DFT results

## rhombohedral TiCrI6 (R3, rhombohedral), 2D form, 1 monolayer
PBE+D3(BJ) results
largest spin moment on one atom: 3.068 μB

## trigonal TiMoN2 (P3m1, trigonal)
LDA results
remark: doubtful
largest spin moment on one atom: 0.009 μB

## rhombohedral InGaAl2O6 (R3, rhombohedral), point defect Zn_Al (site 2 of 2), sublattice concentration 1/8
PBE results
largest spin moment on one atom: 0.118 μB

## KNaSe (F-43m), P substituting for Se, 1 in 8
r²SCAN results
remark: doubtful
largest spin moment on one atom: 0.621 μB

## triclinic BaFe2P2O8 (P-1, triclinic), (100) slab, 12.1 Å thick layer
r²SCAN results
largest spin moment on one atom: 3.697 μB

## MnI2 (P-3m1)
HSEsol results
remark: not the ground state
largest spin moment on one atom: 4.519 μB
lab value: ordered moment = 4.6 μB (hexagonal, for Mn, neutron diffraction)

## Ba2ZrRuO6 (C2/m)
r²SCAN results
largest spin moment on one atom: 1.494 μB

## wurtzite AlN (P63mc), C substituting for N, under -0.5% of biaxial strain in the (0001) plane, 12.5% C
PBEsol results
largest spin moment on one atom: 0.312 μB